Computed values

monoclinic Al4BaO7 (110) (C2/c, No. 15), top layer AlO, then O, from the bulk band edges by HSE → ionisation energy 6.4 eV
tetragonal Zn2OSe (110) (I-42d, No. 122), top layer Zn, then OSe, from the bulk band edges by HSE → ionisation energy 6.3 eV
2H delafossite AlCuO2 (10-11), top layer half a plane of Al, then O, from the bulk band edges by r²SCAN → ionisation energy 4.1 eV
tetragonal GaInCuAgTe4 (001) (I-4, No. 82), top layer half a plane of Te, then CuIn, from the bulk band edges by HSE → ionisation energy 4.8 eV
α-ZnP2O6 (C2/c), (110) surface, ending in O over P, from the bulk band edges by r²SCAN → ionisation energy 10.5 eV
monoclinic K3BP2 (110) (C2/c, No. 15), top layer P, then K, from the bulk band edges by r2SCAN+rVV10 → ionisation energy 3.8 eV
tetragonal AlSr2BaO4F (112) (I4/mcm, No. 140), top layer half a plane of Al2F2, then O, from the bulk band edges by r²SCAN → ionisation energy 5.0 eV
orthorhombic Sn2CoO5 (001) (Cmcm, No. 63), top layer CoO, then O, from the bulk band edges by HSE → ionisation energy 5.8 eV
monoclinic W2InNaO8 (110) (P2/c, No. 13), top layer half a plane of O, then half a plane of O, WO, In, half a plane of O and 2 O, from the bulk band edges by HSE → ionisation energy 9.0 eV
tetragonal K2NaN3H6 (100) (P4_2/m, No. 84), top layer half a plane of K, then Na, from the bulk band edges by r²SCAN → ionisation energy 3.3 eV
monoclinic Li2SnO6H6 (001) (P2_1/c, No. 14), top layer H, then O, from the bulk band edges by HSE → ionisation energy 7.5 eV
monoclinic BaMnPO4F2 (001) (P2_1/c, No. 14), top layer O, then O (out of BaPO), F, BaP (out of BaPO) and O, from the bulk band edges by HSE → ionisation energy 8.3 eV
monoclinic Nb13LiO33 (001) (C2/m, No. 12), top layer half a plane of LiO2, then Nb, from the bulk band edges by r²SCAN → ionisation energy 5.0 eV
monoclinic BiKO2 (001) (C2/c, No. 15), top layer O, then KBi, from the bulk band edges by HSE → ionisation energy 4.8 eV
trigonal SbB2O4F (11-20) (P3_2, No. 145), top layer F, then half a plane of O, B, BO, Sb, OF, SbB (out of SbB2), O, O, O (out of OF) and 2 O, from the bulk band edges by r²SCAN → ionisation energy 7.6 eV
cotunnite-type BaF2 (100), top layer F, then F and 2 Ba, from the bulk band edges by HSE → ionisation energy 8.9 eV